Computed values

DFT (PBEsol) gives Cu2HgSnTe4 (space group Ama2) an atomic volume of 29.5 Å³/atom.